Computed values

Compound & System & Method & Remark & Result \\
\hline
near-interface Ga dangling bond with three As back-bonds at Al₂O₃/In₀.₅Ga₀.₅As(110) & 0.8 Å into the In0.5Ga0.5As from interface 2, the lower (110) face of In0.5Ga0.5As against Al2O3, total charge 0, reaction: Ga• + HF → Ga-F + H & r²SCAN & one path at one site in one model; the released atom ends up bonded, not free; only H's modes are counted; not checked against measurements & zero-point energy of the transition state minus that of the reactant state, with hydrogen -0.156 eV; zero-point energy contribution to the forward reaction barrier for deuterium -0.110 eV; zero-point vibrational energy correction to the reverse activation barrier, ordinary hydrogen (¹H) -0.089 eV; zero-point energy correction to the reverse barrier for deuterium -0.063 eV; zero-point energy contribution to ΔE of reaction, with hydrogen -0.067 eV; zero-point energy contribution to ΔE of reaction, with deuterium -0.047 eV \\
Si dangling bond back-bonded to two Si and one O near the HfO₂/Si(001) interface & 0.4 Å into the Si from interface 1, the upper (001) face of Si against HfO2, total charge 0, reaction: Si-H + NH3 → Si-NH2 + H2 & r²SCAN & one path at one site in one model; the products have a lower arrangement; only H's modes are counted; not checked against measurements & zero-point energy of the transition state minus that of the reactant state, with hydrogen -0.081 eV; zero-point energy contribution to the forward reaction barrier for deuterium -0.057 eV; zero-point vibrational energy correction to the reverse activation barrier, ordinary hydrogen (¹H) 0.094 eV; zero-point energy correction to the reverse barrier for deuterium 0.066 eV; zero-point energy contribution to ΔE of reaction, with hydrogen -0.175 eV; zero-point energy contribution to ΔE of reaction, with deuterium -0.124 eV \\
near-interface Ga dangling bond with three N back-bonds at Al₂O₃/Al₀.₂₅Ga₀.₇₅N(0001) & 0.9 Å into the Al0.25Ga0.75N from interface 1, the Ga face, (0001), of Al0.25Ga0.75N against Al2O3, total charge 0, reaction: Ga-H + NH3 → Ga-NH2 + H2 & r²SCAN & one path at one site in one model; an end point may not be fully relaxed; only H's modes are counted; not checked against measurements & zero-point energy of the transition state minus that of the reactant state, with hydrogen -0.176 eV; zero-point energy contribution to the forward reaction barrier for deuterium -0.125 eV; zero-point vibrational energy correction to the reverse activation barrier, ordinary hydrogen (¹H) -0.062 eV; zero-point energy correction to the reverse barrier for deuterium -0.044 eV; zero-point energy contribution to ΔE of reaction, with hydrogen -0.114 eV; zero-point energy contribution to ΔE of reaction, with deuterium -0.081 eV \\
near-interfacial O vacancy in the HfO₂/GaAs(001) heterostructure (Ga-terminated substrate) & 0.1 Å into the GaAs from interface 1, the upper cation-terminated (001) face of GaAs against HfO2, total charge 0, reaction: the O vacancy + H2 → 2 H on its cations & r²SCAN & one path at one site in one model; the products have a lower arrangement; only H's modes are counted; not checked against measurements & zero-point energy of the transition state minus that of the reactant state, with hydrogen -0.038 eV; zero-point energy contribution to the forward reaction barrier for deuterium -0.027 eV; zero-point vibrational energy correction to the reverse activation barrier, ordinary hydrogen (¹H) -0.049 eV; zero-point energy correction to the reverse barrier for deuterium -0.035 eV; zero-point energy contribution to ΔE of reaction, with hydrogen 0.012 eV; zero-point energy contribution to ΔE of reaction, with deuterium 0.008 eV \\
near-interface Si dangling bond with one Ge and two Si back-bonds under HfO₂/SiO₂ on Si-strained Si₀.₇₅Ge₀.₂₅(001) & 0.4 Å into the Si0.75Ge0.25 from interface 1, the upper (001) face of Si0.75Ge0.25 against SiO2, total charge -1, reaction: Si-H + H in a bond of the channel → bare Si + H2 & r²SCAN & one path at one site in one model; the bonds that change differ from those named; only H's modes are counted; the same calculation in HSE06 missed its lab check & zero-point energy of the transition state minus that of the reactant state, with hydrogen -0.129 eV; zero-point energy contribution to the forward reaction barrier for deuterium -0.091 eV; zero-point vibrational energy correction to the reverse activation barrier, ordinary hydrogen (¹H) -0.091 eV; zero-point energy correction to the reverse barrier for deuterium -0.064 eV; zero-point energy contribution to ΔE of reaction, with hydrogen -0.038 eV; zero-point energy contribution to ΔE of reaction, with deuterium -0.027 eV \\
normal Si-O bond in the near-interface region of the SiO₂/4H-SiC(112̄0) stack & 0.2 Å into the 4H-SiC from interface 1, total charge 0, reaction: Si-O + H2 → Si-H + H-O & r²SCAN & one path at one site in one model; only H's modes are counted, with one too many at the saddle; not checked against measurements & zero-point energy of the transition state minus that of the reactant state, with hydrogen 0.218 eV; zero-point energy contribution to the forward reaction barrier for deuterium 0.154 eV; zero-point vibrational energy correction to the reverse activation barrier, ordinary hydrogen (¹H) 0.025 eV; zero-point energy correction to the reverse barrier for deuterium 0.018 eV; zero-point energy contribution to ΔE of reaction, with hydrogen 0.193 eV; zero-point energy contribution to ΔE of reaction, with deuterium 0.137 eV \\
missing oxygen atom near the interface of o-HfO₂(100) on a-SiO₂ & 5.0 Å into the amorphous SiO2 from interface 1, total charge 0, reaction: Si-Si + H2 → Si-H + H-Si & r²SCAN & one path at one site in one model; may include a change elsewhere in the stack; only H's modes are counted; not checked against measurements & zero-point energy of the transition state minus that of the reactant state, with hydrogen 0.067 eV; zero-point energy contribution to the forward reaction barrier for deuterium 0.047 eV; zero-point vibrational energy correction to the reverse activation barrier, ordinary hydrogen (¹H) -0.102 eV; zero-point energy correction to the reverse barrier for deuterium -0.072 eV; zero-point energy contribution to ΔE of reaction, with hydrogen 0.168 eV; zero-point energy contribution to ΔE of reaction, with deuterium 0.119 eV \\
twofold-coordinated O with a dangling bond (bonded to two Al) near the a-Al₂O₃/monolayer-MoS₂ interface & 2.1 Å into the amorphous Al2O3 from interface 2, total charge 0, reaction: O-H → bare O + H on a nearby anion & r²SCAN+rVV10 & one path at one site in one model; only H's modes are counted; not checked against measurements & zero-point energy of the transition state minus that of the reactant state, with hydrogen -0.134 eV; zero-point energy contribution to the forward reaction barrier for deuterium -0.095 eV; zero-point vibrational energy correction to the reverse activation barrier, ordinary hydrogen (¹H) -0.141 eV; zero-point energy correction to the reverse barrier for deuterium -0.100 eV; zero-point energy contribution to ΔE of reaction, with hydrogen 0.007 eV; zero-point energy contribution to ΔE of reaction, with deuterium 0.005 eV \\
an O vacancy near the interface of HfSiO4 on Si(001) & 0.4 Å into the amorphous HfSiO4 from interface 1, the upper (001) face of Si against HfSiO4, total charge 0, reaction: the O vacancy + H2 → 2 H on its cations & r²SCAN & one path at one site in one model; only H's modes are counted; not checked against measurements & zero-point energy of the transition state minus that of the reactant state, with hydrogen -0.063 eV; zero-point energy contribution to the forward reaction barrier for deuterium -0.044 eV; zero-point vibrational energy correction to the reverse activation barrier, ordinary hydrogen (¹H) -0.050 eV; zero-point energy correction to the reverse barrier for deuterium -0.035 eV; zero-point energy contribution to ΔE of reaction, with hydrogen -0.013 eV; zero-point energy contribution to ΔE of reaction, with deuterium -0.009 eV \\
reaction Ru(CH2CHCHCH2)(PhEt)* → Ru(cyclo[C(CHCH3)CHCHCHCHCH])(CH2CHCHCH2)* + H* on Ru(0001) precovered with 1.3 PhEt per nm² & 1.59 nm² cell, PhEt: ethylbenzene & rev-vdW-DF2 & - & E_ZPE(TS) − E_ZPE(IS) -0.13 eV \\
an O vacancy near the interface of SiO2 on the polar faces of GaN & 5.5 Å into the amorphous SiO2 from interface 2, the N face, (000-1), of GaN against SiO2, total charge 0, reaction: Si-Si + H2 → Si-H + H-Si & r²SCAN & one path at one site in one model; may include a change elsewhere in the stack; only H's modes are counted; not checked against measurements & zero-point energy of the transition state minus that of the reactant state, with hydrogen 0.031 eV; zero-point energy contribution to the forward reaction barrier for deuterium 0.022 eV; zero-point vibrational energy correction to the reverse activation barrier, ordinary hydrogen (¹H) -0.121 eV; zero-point energy correction to the reverse barrier for deuterium -0.086 eV; zero-point energy contribution to ΔE of reaction, with hydrogen 0.153 eV; zero-point energy contribution to ΔE of reaction, with deuterium 0.108 eV \\